Computed values

r2SCAN predicts that orthorhombic strontium fluoride (remark: without LO-TO splitting) has a top optical phonon of 375 cm-1. In the lab, SrF2 (fluorite, Fm-3m) shows a highest zone-centre phonon of 383 cm⁻¹ (300 K).
r2SCAN, fully quasi-harmonic gives Zn5Al [Cmmm] a mean linear thermal expansion at 300 K in the full quasi-harmonic approximation by r2SCAN of 38.0 10⁻⁶/K.
r2SCAN gives orthorhombic lithium zinc arsenide [#62] a volume of 17 Å³/atom.
r2SCAN gives La2ZnTiO6 [P21/c] (temperature: 300, grain: 20) a lattice thermal conductivity in its best direction at 300 K by the Boltzmann equation in r2SCAN of 3.72 W/(m K), a mean lattice thermal conductivity with one isotope of each element at 300 K by the Boltzmann equation in r2SCAN of 3.26 W/(m K), a share of the heat-carrying phonons' scattering that is by four-phonon collisions at 300 K by the Boltzmann equation in r2SCAN of 6 % and a free path beyond which half of the heat is carried at 300 K by the Boltzmann equation in r2SCAN of 33.1 nm.
r2SCAN+rVV10, for the best-conducting or the mean polarisation predicts that orthorhombic Bi2PtK2 [#63] has an energy of the lowest plasmon for the best-conducting or the mean polarisation of 10.21 eV.
r2SCAN predicts that RbNaNb2S4 [P-3m1] has a volume of 20 Å³/atom.
HSE06 gives rhombohedral RbInC2O6 [#148] a net moment of 0.0 μB/atom.
HSE06 predicts that HgAl2O4 [Fd-3m] has an energy of formation of -2.2 eV/atom.
r2SCAN, of the electrons alone, at long wavelengths gives trigonal Cd2LiBrCl4 [#156] a birefringence of 0.146 and a refractive index of 1.773.
r2SCAN predicts that ZrV2H6 [I4/mmm] has a density of 4.94 g/cm³, an energy above competing phases of 12 meV/atom, a cohesive energy of 3.61 eV/atom and a states at Fermi level of 0.30 per eV per atom.
r2SCAN, of the electrons alone, at long wavelengths gives monoclinic TlLi3Cl6 [#12] a birefringence of 0.090 and a refractive index of 1.818.
r2SCAN gives orthorhombic PtBaRa7 [#71] an energy of formation of -0.2 eV/atom.
r2SCAN+rVV10 gives tetragonal NH4Na2I3 [#121] a density of 3.23 g/cm³, an energy above competing phases of 43 meV/atom and a cohesive energy of 2.92 eV/atom.
r2SCAN predicts that rhombohedral AlZn [#166] has a net moment of 0.0 μB/atom.
r2SCAN+D4 predicts that tetragonal Ga3Rh [#136] has a resistivity times mean free path, along the worst axis of 87.5 10⁻¹⁶ Ω m² and a ratio of the highest to the middle plasma frequency of 1.5.
PBEsol, from the optical spectrum gives orthorhombic BeReZr [#62] (wavelength: 450, thickness: 10) a plasma energy of the free electrons of 3.61 eV.